DFT results

CsLiBrCl (P4/nmm) was studied in r²SCAN+rVV10, where its energy of formation equals -2.05 eV per atom.
Within r²SCAN+rVV10, tetragonal Ba2SeCl2 (I4/mmm) is found to have an energy of formation of -2.62 eV per atom.
Experimentally, B2O3 (phase not stated) has a formation enthalpy of -302 kcal/mol, or -2.619 eV/atom (298 K, crystalline). Within r²SCAN+rVV10, beta-boron oxide is found to have an energy of formation of -2.56 eV per atom.
Within r²SCAN, Zr3Sb (Pm-3n) is found to have an energy of formation of -0.48 eV per atom.